Ti2NbPt3 (Imma)
functional: DFT (r2SCAN)
total spin magnetic moment with spin-orbit coupling: 1.10 μB per formula unit

Cs4AuHCl2 (P2/m)
functional: r2SCAN+rVV10
E_f: -1.26 eV atom⁻¹

C13H9ClCu2N4 (P-1)
functional: r2SCAN+rVV10 shifted to the HSE06 gap
refractive index n at 50° from [100] (λ = 589 nm): 1.70
refractive index at 589 nm for light polarized at 25° to b: 2.06
index of refraction at 589 nm almost perpendicular to the ab-plane: 2.44

LaMnCuSi2 (I-4m2)
functional: DFT (r2SCAN)
volume: 17.9 Å^3/atom